Crystal; Symmetry; Case; Theory; Result
cubic ScAgCuIn; F-43m, cubic; biaxial ε∥ = +1%, (001) plane; r²SCAN; "DOS within ~0.2 eV of EF 0.361 states/eV per atom; average band velocity magnitude at EF 6.225 10⁵ m/s; energy relative to the unstrained structure 1.045 meV/atom; mean in-plane normal stress in the tension-positive convention 0.871 GPa"
trigonal TaMoSe2Te2; P3m1, trigonal; under biaxial strain of +1.6% in the (0001) plane, other dimensions fixed; rVV10; "DOS within ~0.2 eV of EF 0.539 states/eV per atom; energy relative to the unstrained structure 6.145 meV/atom; mean in-plane normal stress in the tension-positive convention 2.421 GPa"
cubic CaYCuAl; F-43m, cubic; fixed CaYCuGa cell; WC; "DOS within ~0.2 eV of EF 0.624 states/eV per atom; average band velocity magnitude at EF 4.541 10⁵ m/s"
tetragonal TaNb2Rh3; P4/mmm, tetragonal; -; r²SCAN; "DOS within ~0.2 eV of EF 0.767 states/eV per atom; ħω_p (directional average) 7.180 eV; unscreened plasma energy in the basal plane 7.290 eV; bare c-axis plasma frequency ωp,c 6.954 eV; direction-averaged ρλ 6.364 10⁻¹⁶ Ω m²; ρλ perpendicular to the c-axis 6.060 10⁻¹⁶ Ω m²"
V2Sn; I4/mmm; -1% biaxial strain in the (100) plane; r²SCAN; "DOS within ~0.2 eV of EF 0.626 states/eV per atom; average band velocity magnitude at EF 3.367 10⁵ m/s; energy relative to the unstrained structure 2.227 meV/atom; mean in-plane normal stress in the tension-positive convention -2.388 GPa"
tetragonal BaLaCuO4; I4mm, tetragonal; -; WC; DOS within ~0.2 eV of EF 0.270 states/eV per atom
cubic MgRuPdIn; F-43m, cubic; biaxial ε∥ = -1.6%, (111) plane; r2SCAN-L; "DOS within ~0.2 eV of EF 0.423 states/eV per atom; average band velocity magnitude at EF 5.527 10⁵ m/s; energy relative to the unstrained structure 7.456 meV/atom; mean in-plane normal stress in the tension-positive convention -4.671 GPa"
LaAl3; Pmmn; -; vdW-DF2; "DOS within ~0.2 eV of EF 0.395 states/eV per atom; energy relative to the P63/mmc phase 58.99 meV/atom"
WNi2; Immm; +2% biaxial strain in the (001) plane; HSE06; "DOS within ~0.2 eV of EF 0.418 states/eV per atom; average band velocity magnitude at EF 6.124 10⁵ m/s; energy relative to the unstrained structure 15.63 meV/atom; mean in-plane normal stress in the tension-positive convention 10.20 GPa"
tetragonal Mn4Pd3Fe; P4/mmm, tetragonal; -; LDA; "DOS within ~0.2 eV of EF 0.820 states/eV per atom; spin polarisation near the Fermi level -30.66 %; largest single-site spin moment (m_max) 3.869 μ_B"
cubic ScCu5; F-43m, cubic; -; r²SCAN; DOS within ~0.2 eV of EF 0.584 states/eV per atom
Ni6BSn2; Fm-3m; -; HSE06; DOS within ~0.2 eV of EF 0.386 states/eV per atom
orthorhombic Ba2Pt3Ga; Pmm2, orthorhombic; -; PBEsol; "DOS within ~0.2 eV of EF 0.530 states/eV per atom; polycrystalline shear modulus in the Voigt-Reuss-Hill approximation 21.97 GPa; E_VRH 59.86 GPa; isotropic Poisson ratio (VRH) 0.362; speed of sound (longitudinal, polycrystalline) 3.165 km s⁻¹; vt (polycrystal) 1.470 km s⁻¹"
cubic La2Rh; Fm-3m, cubic; -; optB88-vdW; "DOS within ~0.2 eV of EF 1.052 states/eV per atom; average band velocity magnitude at EF 4.209 10⁵ m/s; second-order elastic constant C11 117.2 GPa; second-order elastic constant C12 39.76 GPa; second-order elastic constant C44 -7.45 GPa"
tetragonal HfTi3Mo2Pt2; I4mm, tetragonal; -; LDA; DOS within ~0.2 eV of EF 0.671 states/eV per atom
tetragonal VW2; I4/mmm, tetragonal; [001]–[110] shear strain: +3%; HSE06; "DOS within ~0.2 eV of EF 0.391 states/eV per atom; average band velocity magnitude at EF 7.491 10⁵ m/s; energy relative to the unstrained structure 3.153 meV/atom; shear stress component 2.260 GPa"